Calculated properties

With DFT (r2SCAN), we obtain for the (100) face of Pt4 Rh4 Ru1 (I4/mmm) (4.1 Å thick) a N(E) within ~0.2 eV of EF of 2.032 states/eV per atom.